DFT results

Calculations on Zn substituting for Ga in Sr5Ga2Al3Sn (P-6m2) (1 in 6) with r2SCAN yield a substitution energy of 0.64 eV. Calculations on Se on the P site (site 1 of 6) in monoclinic Ga₇P₆As (Cm, monoclinic) (1/12 substitution) with r2SCAN yield a substitution energy of 0.93 eV. Calculations on Y on the Lu site in monoclinic Sr₂LuBiO₆ (P2₁/c, monoclinic) (1/4 substitution) with HSE06 (remark: doubtful: it includes the strain energy of another functional's geometry) yield a substitution energy of -0.07 eV. Calculations on Ga on the Zn site in tetragonal CdZnO₂ (I-42d, tetragonal) (1/8 substitution) with MACE-MPA-0 (machine-learned potential) yield a substitution energy of -1.24 eV. With PET-MAD-S 1.6 (machine-learned potential), we obtain for Mg on the In site in tetragonal TiIrRhIn (I-4m2, tetragonal) (1/8 substitution) a substitution energy of -0.35 eV. With rMS-RPBEl, we obtain for W on the Ta site (12-fold site) in tetragonal Ta₃B₂ (P4/mbm, tetragonal) (1/18 substitution) (remark: doubtful: it includes the strain energy of another functional's geometry) a substitution energy of -0.04 eV. Calculations on W on the Mo site in tetragonal La₂MoO₆ (I4₁/acd, tetragonal) (1/4 substitution) with PBEsol yield a substitution energy of -0.62 eV. Calculations on Zn on the Al site (next to 2 As and 2 P) in tetragonal Ga₃Al₄P₂As₅ (I-4m2, tetragonal) (1/8 substitution) with r2SCAN+D3(BJ)-ATM yield a substitution energy of 1.43 eV. Calculations on Ga substituting for Sb (3-fold site) in Sb2AsS2 (C2/m) (1 in 12) with optB88-vdW (remark: doubtful: it includes the strain energy of another functional's geometry) yield a substitution energy of 0.07 eV. With HSE06, we obtain for Ge on the P site (next to 1 B) in monoclinic GaBPSb (Cm, monoclinic) (1/6 substitution) (remark: doubtful: it includes the strain energy of another functional's geometry) a substitution energy of 1.35 eV. Calculations on Sn on the Ge site in tetragonal Zr₄NiGe (I422, tetragonal) (1/4 substitution) with HSE06 (remark: doubtful: it includes the strain energy of another functional's geometry) yield a substitution energy of 1.23 eV. With optB88-vdW, we obtain for Si substituting for As (site 4 of 4) in In7GaAs8 (P2) (1 in 16) a substitution energy of 1.35 eV. With MACE-MPA-0 (machine-learned potential), we obtain for Fe substituting for Mo in WMoRuNi (Pmm2) (1 in 8) a substitution energy of 0.23 eV. With PBEsol, we obtain for C on the B site in monoclinic YRh₂NiB (P2/m, monoclinic) (1/6 substitution) a substitution energy of 1.52 eV. With optB86b-vdW, we obtain for Rh on the In site in thortveitite-type In₂Si₂O₇ (1/8 substitution) (remark: doubtful: it includes the strain energy of another functional's geometry) a substitution energy of 3.29 eV. Calculations on Ag on the Mg site in rhombohedral MgRh₂Bi₄ (R-3m, rhombohedral) (1/4 substitution) with rev-vdW-DF2 (remark: doubtful: it includes the strain energy of another functional's geometry) yield a substitution energy of 0.95 eV. With PBEsol, we obtain for Zr on the U site in cubic Laves phase UIr₂ (1/8 substitution) a substitution energy of -0.54 eV. Calculations on Sn on the Mg site (next to 3 Mg, 1 Pd and 3 Rh) in trigonal Mg₆Rh₂Pd (P-3m1, trigonal) (1/24 substitution) with r2SCAN yield a substitution energy of -0.23 eV. Calculations on Bi on the Mg site (site 2 of 2) in rhombohedral Mg₂Zn₃SSe₄ (R3m, rhombohedral) (1/8 substitution) with HSE06 (remark: doubtful: it includes the strain energy of another functional's geometry) yield a substitution energy of 4.35 eV. Calculations on Zn on the Hg site (site 2 of 2) in tetragonal CdHg₃Te₄ (P-4m2, tetragonal) (1/12 substitution) with LDA (remark: doubtful: it includes the strain energy of another functional's geometry) yield a substitution energy of -0.22 eV. Calculations on Al on the Pb site in tetragonal PbSi₃ (P-4m2, tetragonal) (1/8 substitution) with LAK (remark: doubtful: it includes the strain energy of another functional's geometry) yield a substitution energy of -0.82 eV. Calculations on vanadium on the Pt site in Cu3Au-type PtCu₃ (1/8 substitution) with PET-OMat-S (machine-learned potential) yield a substitution energy of 1.49 eV. With r2SCAN, we obtain for Fe substituting for Co (next to 5 Co, 2 Nb and 6 Ti) in Ti5NbCo6 (C2/m) (1 in 12) a substitution energy of 0.50 eV. With r2SCAN, we obtain for Na on the Li site (site 1 of 2) in tetragonal Li₂BeSiTe₄ (I-4, tetragonal) (1/8 substitution) a substitution energy of 0.43 eV.